At the DFT-r2SCAN level, Ti–Zn–N glass (62 at.% Ti, 12 at.% Zn and 26 at.% N) (remark: a learned potential made the glass; some cells are partly ordered) shows a phonon heat capacity C_v(500 K) in the harmonic approximation of 0.562 J g⁻¹ K⁻¹ and a phonon heat capacity C_v(600 K) in the harmonic approximation of 0.574 J g⁻¹ K⁻¹.